aqueous [CoCl2(OH)(H2O)2]⁻, trigonal bipyramidal, quartet | ωB97M-V/SMD//B3LYP-D4 with no outer waters | smallest WBI between Co and a bonded Cl atom 0.29 | Co–Cl Wiberg bond index (highest value) 0.30 | Wiberg index W_Co–OH 0.37 | lowest Co–OH2 Wiberg bond index 0.08 | largest Co–water Wiberg bond order 0.14